formula & space group & system & functional & d(Mn–N) for the 3 closest N atoms [Å] & longitudinal force constant ΦL(Mn–N) for the 3 N atoms nearest to Mn [eV/Å²] & d(Mn–Al) for the 3 closest Al atoms [Å] & longitudinal force constant ΦL(Mn–Al) for the 3 Al atoms nearest to Mn [eV/Å²] & manganese–nitrogen separation for the 4th to 6th closest neighbouring nitrogen atoms [Å] & Mn–N stretching force constant for the 4th to 6th nearest N atoms [eV/Å²] \\
\hline
wurtzite AlN & P63mc & interstitial Mn, charge +1 & r²SCAN & 2.11 & 8.2 & 2.18 & 11.3 & 2.22 & 3.9 \\